ScBa2NbO6 (space group P4/mmm) (-0.8% biaxial strain in the (001) plane) was studied in DFT-PBE, where its energy difference ΔE with respect to the unstrained lattice equals 1.853 meV/atom and its mean in-plane stress (negative in compression) equals -2.640 GPa.

ZrTi3O8 (space group P1) (+1% biaxial strain in the (001) plane, other dimensions held) was studied in DFT-PBE, where its energy difference ΔE with respect to the unstrained lattice equals 2.094 meV/atom and its mean in-plane stress (negative in compression) equals 3.045 GPa.

Within DFT-PBEsol, Ag4TeO5 (space group P-1) (+2% biaxial strain parallel to (010), zero out-of-plane strain) is found to have an energy difference ΔE with respect to the unstrained lattice of 4.296 meV/atom and a mean in-plane stress (negative in compression) of 2.744 GPa.

cotunnite-type BaH2 (uniaxial [100] strain of -2.4%) was studied in DFT-PBEsol, where its energy difference ΔE with respect to the unstrained lattice equals 1.020 meV/atom and its uniaxial normal stress (compression negative) equals -0.619 GPa.

Within DFT (LDA), BAs (space group P6_3/mmc) (uniaxial [11-20] strain of +4.5%) is found to have an energy difference ΔE with respect to the unstrained lattice of 33.57 meV/atom and a uniaxial normal stress (compression negative) of 13.25 GPa.

Within SevenNet-0 (machine-learned potential), A7 Sb (+1% (0001) biaxial strain) is found to have an energy difference ΔE with respect to the unstrained lattice of 1.140 meV/atom and a mean in-plane stress (negative in compression) of 0.558 GPa.

Within PET-OMat-S (machine-learned potential), TaRu3 (space group Pm-3m) (uniaxial [110] strain of +0.5%) is found to have an energy difference ΔE with respect to the unstrained lattice of 0.347 meV/atom and a uniaxial normal stress (compression negative) of 1.493 GPa.

Within MACE-MPA-0 (machine-learned potential), VNbO4 (space group Pmma) (uniaxial [010] strain of +1.5%) is found to have an energy difference ΔE with respect to the unstrained lattice of 1.673 meV/atom and a uniaxial normal stress (compression negative) of 1.931 GPa.

zinc-blende CdTe (+2.4% biaxial strain parallel to (001), zero out-of-plane strain) was studied in bond-order (force field), where its energy difference ΔE with respect to the unstrained lattice equals 9.517 meV/atom and its mean in-plane stress (negative in compression) equals 1.776 GPa.

Within PET-OMat-S (machine-learned potential), a sheet of HfSn2SSe5 (+1% uniaxial strain along a shortest lattice vector, other dimensions held) is found to have an energy difference ΔE with respect to the unstrained lattice of 0.780 meV/atom and a uniaxial membrane stress (negative in compression) of 0.585 N/m.

ordered Mg0.75Zn0.25O (space group R-3m) (under uniaxial strain of +1% in the [0001] direction, other dimensions fixed) was studied in DFT-PBE, where its energy difference ΔE with respect to the unstrained lattice equals 0.885 meV/atom.

HfSnS2Se2 (space group P3m1) (uniaxial [11-20] strain of -0.75%) was studied in r²SCAN+D3(BJ), where its energy difference ΔE with respect to the unstrained lattice equals 0.528 meV/atom and its uniaxial normal stress (compression negative) equals -0.925 GPa.

SrAgBi (space group P6_3/mmc) (shear strain of +3.38% between the [11-20] and [0001] directions) was studied in DFT-PBE, where its energy difference ΔE with respect to the unstrained lattice equals 1.946 meV/atom and its shear stress τ equals 0.600 GPa.

ordered Ga0.5Al0.5N (space group P3m1) (-1% (0001) biaxial strain) was studied in CHGNet 0.3.0 (machine-learned potential), where its energy difference ΔE with respect to the unstrained lattice equals 2.311 meV/atom and its mean in-plane stress (negative in compression) equals -3.408 GPa.

pyrochlore Bi2Sn2O7 (space group Fd-3m) (-1% uniaxial strain along [001]) was studied in DFT-PBE, where its energy difference ΔE with respect to the unstrained lattice equals 0.955 meV/atom and its uniaxial normal stress (compression negative) equals -1.952 GPa.

Within PET-MAD-S 1.6+D3(BJ) (machine-learned potential), AlTaO4 (space group C2/m) (+1.5% (001) biaxial strain) is found to have an energy difference ΔE with respect to the unstrained lattice of 6.451 meV/atom and a mean in-plane stress (negative in compression) of 5.743 GPa.

InGa3Al2P6 (space group Cm) (+2.4% biaxial strain parallel to (100), zero out-of-plane strain) was studied in GFN1-xTB (tight binding), where its energy difference ΔE with respect to the unstrained lattice equals 12.88 meV/atom and its mean in-plane stress (negative in compression) equals 3.611 GPa.

Bi3SbTe6 (space group R3m) (-1% (0001) biaxial strain) was studied in GFN1-xTB (tight binding), where its energy difference ΔE with respect to the unstrained lattice equals 1.100 meV/atom and its mean in-plane stress (negative in compression) equals -0.585 GPa.

Within rigid-ion Morse (force field), Ba2TiSnO6 (space group P4/mmm) (-0.5% (001) biaxial strain) is found to have an energy difference ΔE with respect to the unstrained lattice of 0.547 meV/atom and a mean in-plane stress (negative in compression) of -1.309 GPa.

ordered In0.75Ga0.25P (space group P-43m) (uniaxial [110] strain of -3%) was studied in PBE+D3(BJ), where its energy difference ΔE with respect to the unstrained lattice equals 7.021 meV/atom and its uniaxial normal stress (compression negative) equals -3.014 GPa.

Within SevenNet-l3i5 (machine-learned potential), rock-salt RbBr (+2% (001) biaxial strain) is found to have an energy difference ΔE with respect to the unstrained lattice of 2.814 meV/atom and a mean in-plane stress (negative in compression) of 0.485 GPa.

Zn2SSe (space group R3m) (+1.6% uniaxial strain along [0001], other dimensions held) was studied in SevenNet-0 (machine-learned potential), where its energy difference ΔE with respect to the unstrained lattice equals 1.951 meV/atom and its uniaxial normal stress (compression negative) equals 1.762 GPa.

Within DFT-PBE, Cu3TeS3Cl (space group R3m) (-0.5% (11-20) biaxial strain) is found to have an energy difference ΔE with respect to the unstrained lattice of 0.312 meV/atom and a mean in-plane stress (negative in compression) of -0.488 GPa.

An ultrathin sheet of TiSnS4 (in-plane strain: +1.2%, biaxial) was studied in DFT-PBE, where its energy difference ΔE with respect to the unstrained lattice equals 2.638 meV/atom and its mean in-plane 2D stress (positive = tensile) equals 0.980 N/m.